amorphous InGaZnO4 quenched at 3 K/ps, Zn atom (bonded to 5 O at 1.98 to 2.26 Å), defect-free quenched configuration #2; HSE06 on r2SCAN geometries (remark: such values missed their lab check; a learned potential made the glass); ⁶⁷Zn quadrupole coupling C_Q (eQV_zz/h): 15.6 MHz
amorphous phase of In-Ga-Zn-O with 1:3:2 cation stoichiometry, Zn atom (bonded to 5 O; to 4 O without the defect; 3.07 Å from the defect) at an O vacancy holding two H (charge 0; as two H on metals; the missing O was bonded to 1 Ga and 3 Zn; nearest metals Ga at 1.8 Å, Zn at 2.0 Å, Zn at 2.2 Å, Zn at 2.2 Å and Ga at 3.0 Å); r2SCAN meta-GGA (remark: such values missed their lab check; a learned potential made the glass); ⁶⁷Zn quadrupole coupling C_Q (eQV_zz/h): -17.9 MHz; asymmetry ηQ of the quadrupole coupling tensor: 0.39
amorphous phase of In-Ga-Zn-O with 1:3:6 cation stoichiometry, Zn atom (bonded to 3 O and 1 H; to 4 O without the defect; 1.88 Å from the defect) at an O vacancy holding one H (charge -1; as H on metal; the missing O was bonded to 1 Ga and 3 Zn; nearest metals Ga at 1.8 Å, Zn at 1.9 Å, Zn at 2.2 Å, Zn at 2.6 Å and Zn at 3.3 Å); r2SCAN meta-GGA (remark: such values missed their lab check; a learned potential made the glass; metals trap two of the electrons, and in HSE06 such forms are almost never as stable as charge +1; the sign means little, as η is near 1); ⁶⁷Zn quadrupole coupling C_Q (eQV_zz/h): -22.4 MHz; asymmetry ηQ of the quadrupole coupling tensor: 0.95
amorphous phase of In-Ga-Zn-O with 1:1:4 cation stoichiometry, Zn atom (bonded to 4 O; 3.50 Å from the defect) at an O vacancy holding two H (charge +2; as one H on metal and a hydroxyl; the missing O was bonded to 1 In and 3 Zn; nearest metals Zn at 1.9 Å, Zn at 2.0 Å, Zn at 2.4 Å, In at 2.6 Å and Ga at 3.1 Å); LAK on r2SCAN geometries (remark: such values missed their lab check; a learned potential made the glass); ⁶⁷Zn quadrupole coupling C_Q (eQV_zz/h): 19.6 MHz
amorphous phase of In-Ga-Zn-O with 1:1:2 cation stoichiometry, Zn atom (bonded to 4 O; 3.46 Å from the defect) at an O vacancy (charge 0; the missing O was bonded to 1 In, 1 Ga and 2 Zn; nearest metals Ga at 1.7 Å, Zn at 1.7 Å, In at 1.8 Å, Zn at 2.3 Å and In at 3.4 Å); r2SCAN meta-GGA (remark: such values missed their lab check; a learned potential made the glass); ⁶⁷Zn quadrupole coupling C_Q (eQV_zz/h): 29.6 MHz; asymmetry ηQ of the quadrupole coupling tensor: 0.29
amorphous phase of In-Ga-Zn-O with 10:1:1 cation stoichiometry, Zn atom (bonded to 5 O; 3.48 Å from the defect) at an O vacancy holding one H (charge +1; as H on metal; the missing O was bonded to 4 In; nearest metals In at 2.0 Å, In at 2.3 Å, In at 2.6 Å, In at 2.7 Å and Ga at 3.4 Å); r2SCAN meta-GGA (remark: such values missed their lab check; a learned potential made the glass); ⁶⁷Zn quadrupole coupling C_Q (eQV_zz/h): 15.5 MHz; asymmetry ηQ of the quadrupole coupling tensor: 0.64
non-crystalline In-Zn oxide of metal composition In:Zn = 1:3, Zn atom (bonded to 4 O and 1 H; to 4 O without the defect; 1.74 Å from the defect) at interstitial H (charge -1; as H on metal; nearest metals Zn at 1.7 Å, Zn at 1.7 Å, Zn at 2.9 Å, In at 2.9 Å and Zn at 3.1 Å); r2SCAN meta-GGA (remark: such values missed their lab check; a learned potential made the glass; usually not the lowest form at this charge); ⁶⁷Zn quadrupole coupling C_Q (eQV_zz/h): 24.3 MHz; asymmetry ηQ of the quadrupole coupling tensor: 0.79
non-crystalline Ga-Zn oxide of metal composition Ga:Zn = 1:1, Zn atom (bonded to 4 O; 3.44 Å from the defect) at an O vacancy holding two H (charge 0; as two H on metals; the missing O was bonded to 2 Ga and 2 Zn; nearest metals Ga at 1.9 Å, Zn at 2.3 Å, Zn at 2.7 Å, Zn at 3.0 Å and Ga at 3.0 Å); HSE06 on r2SCAN geometries (remark: such values missed their lab check; a learned potential made the glass); ⁶⁷Zn quadrupole coupling C_Q (eQV_zz/h): -17.7 MHz
amorphous phase of In-Ga-Zn-O with 3:1:2 cation stoichiometry, Zn atom (bonded to 4 O at 1.87 to 2.02 Å), defect-free quenched configuration #2; HSE06 on r2SCAN geometries (remark: such values missed their lab check; a learned potential made the glass); ⁶⁷Zn quadrupole coupling C_Q (eQV_zz/h): -31.6 MHz